Calculated properties

crystal & symmetry & system & method & remark & volume per atom [A^3/atom] \\
\hline
ordered Cd₀.₇₅Zn₀.₂₅S₀.₅Te₀.₅ & No. 160 & - & hybrid DFT (HSE06) & - & 29 \\
ordered In₀.₂₅Ga₀.₇₅Sb₀.₇₅As₀.₂₅ & No. 160 & -1% axial strain in the [112̄0] direction & vdW-DF2 & - & 33 \\
ordered HgSe₀.₅S₀.₂₅Te₀.₂₅ & No. 121 & - & Stillinger-Weber (force field) & - & 29 \\
WTa2S4Se2 & P-6m2 & -3% biaxial strain in the (0001) plane & rev-vdW-DF2 & - & 19 \\
YGaO₃ & No. 221 & - & DFT-LDA & - & 11 \\
TeSe & No. 1 & -1% axial strain in the [100] direction & rev-vdW-DF2 & doubtful: it relaxed to a cell whose proportions differ from the given one's by over 8% & 29 \\
TaPt₂Pd & No. 59 & ε_biax = -0.8% in the (001) plane & SevenNet-l3i5 (machine-learned potential) & - & 16 \\
Cd2Zr3O8 & C2/m & - & PET-MAD-S 1.6 (machine-learned potential) & - & 14 \\
ZrSnTe₄ & No. 36 & +2.25% axial strain in the [010] direction & PET-OMat-S+D3(BJ) (machine-learned potential) & - & 31 \\
Cs4Ca4AsPSb2 & Aem2 & - & DFT (PBEsol) & - & 38 \\
Zr₆Ge₂N & No. 162 & - & DFT-LDA & - & 19 \\
La₄IrRh₃Au₂ & No. 8 & - & DFT (r2SCAN) & - & 23 \\